adsorbate-free Ge(100) with buckled Ge-Ge dimers in a p(2×2) arrangement, surface Ge atom (bonded to 3 Ge, and to S of the adsorbate; 0.7 Å below the adsorbate-free surface's top heavy atom) beside intact adsorbed MeSH, adsorbate coverage of 0.78 per nm²; PBEsol ΔSCF on r2SCAN+rVV10 geometries (remark: its lab check passed, but had no case like this; a 3p hole stands in for the 3d one); Ge 3d5/2 core-level binding energy (CLBE, from the surface's pre-adsorption vacuum level, aligned to one measured peak): 34.10 eV; ΔE_B(Ge 3d5/2) relative to the substrate line: 0.28 eV